Computed values

1. LaScSi in I4/mmm: DFT-PBEsol (remark: without LO-TO splitting) highest phonon wavenumber at q = 0 (without LO–TO splitting) 265 cm-1
2. IrCo7 in Fmmm, no. 69: rev-vdW-DF2 average DOS within approximately ±0.2 eV of the Fermi level 1.486 states/eV per atom, spin polarization P close to the Fermi level -34.03 %, largest on-site spin moment 1.601 μ_B
3. HfPb5C3Ge3 in P3m1: DFT-PBEsol average DOS within approximately ±0.4 eV of the Fermi level 0.475 states/eV per atom
4. TiWNi4 in C2/m, no. 12, +1% isotropic strain within the (010) plane: MACE-MPA-0 (machine-learned potential) strain energy per atom 2.086 meV per atom, mean biaxial stress (tension positive) 2.694 GPa